Computed values

r²SCAN predicts that Cl on O's site in amorphous InGaZnO4 of low density (4.75 g/cm³) (charge -1, as a chloride ion, with two electrons trapped near it, with Cl bonded to Ga at 2.30 Å, Zn at 2.43 Å, In at 2.81 Å) (remark: a learned potential made the glass) has a highest harmonic wavenumber of the defect with the host atoms frozen of 251 1/cm and a Bader effective charge of that Cl of -0.64 e.